Calculations on La2FeRhGe4 [Amm2] with DFT-r2SCAN yield a stiffness matrix element C<sub>11</sub> of 149 GPa, a stiffness matrix element C<sub>12</sub> of 63.3 GPa, a stiffness matrix element C<sub>13</sub> of 75.1 GPa, a stiffness matrix element C<sub>22</sub> of 154 GPa, a stiffness matrix element C<sub>23</sub> of 59.6 GPa and a stiffness matrix element C<sub>33</sub> of 145 GPa. With DFT-r2SCAN, we obtain for La3Pd4Ga2 [C2/m] a stiffness matrix element C<sub>11</sub> of 113 GPa, a stiffness matrix element C<sub>12</sub> of 73.8 GPa, a stiffness matrix element C<sub>13</sub> of 65.1 GPa, a stiffness matrix element C<sub>22</sub> of 139 GPa, a stiffness matrix element C<sub>23</sub> of 72.5 GPa and a stiffness matrix element C<sub>33</sub> of 110 GPa.